With MACE-MPA-0 (machine-learned potential), we obtain for Bi₂InS₄I (space group C2/m) an incompressibility of 27 GPa.

Calculations on a (010) slab of Ba₃CaMg (space group Cmcm) (12.1 Å thick film) with r²SCAN yield an avg. NN distance r_NN of 3.934 angstrom, a film thickness measured between the outermost atomic centers of 9.131 angstrom and a shortest interatomic distance d_min of 3.926 angstrom.

With BEEF-vdW, we obtain for a neutral native N interstitial in Ga₇AlN₅P₃ (space group Pm) (supercell of 32 atoms) a total spin magnetic moment of the cell of 0.991 μ_B and a maximum site-projected spin moment of 0.373 μ_B.

Calculations on Pb substituting for Mg in SrMgAu5 (space group I-4m2) (1 in 4) with r²SCAN yield a density of states within about 0.4 eV of the Fermi energy of 0.310 states/eV per atom.

Calculations on Nb incorporated on the Hf sublattice (5-fold site) in Hf₃S₄Te₂ (space group C2/m) (substitution level 1/9) with r²SCAN-L (remark: doubtful: it includes the strain energy of another functional's geometry) yield a substitution energy of 2.30 eV.

With MS-B86bl, we obtain for a two-dimensional structure of LuScS₂Br₂ (space group Pmm2) (1L nanosheet) (remark: doubtful) an E_vac − E_VBM of 6.79 eV.

With r²SCAN, we obtain for P incorporated on the O sublattice (site 2 of 2) in Y₃ScO₆ (space group R3̄) (substitution level 1/24) a total spin magnetic moment of the cell of 1 μ_B and a maximum site-projected spin moment of 0.518 μ_B.

With PBEsol+D3(BJ), we obtain for Al2GeO5 (space group Pnnm) (remark: doubtful: it includes the strain energy of another functional's geometry) an E_form of -2.56 eV/atom.

With r²SCAN, we obtain for neutral antisite Cu on the Ir sublattice (site 2 of 3) in La₄Ir₃Cu (space group Pmm2) (supercell of 32 atoms) a mean radial displacement of the defect's first coordination shell (positive outward) of 0.042 angstrom and a max. displacement of host atoms of 0.127 angstrom.

With r²SCAN, we obtain for InGa₂AsSb₂ (space group Imm2) a calculated largest gap near E_F of 0.295 eV and a calculated HOMO-LUMO gap of 0.295 eV.

With HSE, we obtain for ScMo2Al3In (space group Fmm2) an incompressibility of 142 GPa.

Calculations on Pt₃ZnPbSb (space group Amm2) with r²SCAN+rVV10+SOC yield a cell volume per atom of 19.4 Å3/atom.